MoTaCe2N6 (space group #14) / r2SCAN meta-GGA / 5d-projected electron count per Ce site in the occupied bands 1.5 / E_F-referenced center of mass of the occupied Ce 5d partial DOS -4.09 eV / 4f-projected electron count per Ce site in the occupied bands 1.0 / E_F-referenced center of mass of the occupied Ce 4f partial DOS -1.95 eV / 5d-projected electron count per Ta site in the occupied bands 2.6 / E_F-referenced center of mass of the occupied Ta 5d partial DOS -4.47 eV
PuAlF6 (space group #225) / r²SCAN+U / total magnetic moment per atom 0.62 μB per atom
Ca2BaF7 (space group #12) / r2SCAN meta-GGA / effective hole mass along a direction 18° from the a axis 1.5 m0 / hole eff. mass (18° from ab-plane normal) 15 m0 / hole effective mass along b 19 m0
CuGeAsS (space group #160) / HSE06 hybrid DFT / theoretical smallest direct band-gap energy E_g,dir 0.39 eV / bandgap calculated with spin–orbit coupling (SOC) 0.39 eV / theoretical smallest direct gap including spin–orbit coupling (SOC) 0.39 eV